Calculated properties

r2SCAN+rVV10 run on H-covered AlN(0001) surface, neutral Sb atom on N's site, H on three of every four top atoms, 1.00 nm² cell (remark: this method missed its lab check; includes a rearrangement of the surface) finished: segregation energy from the sixth atomic layer to the fourth atomic layer (negative if favourable) = -0.91 eV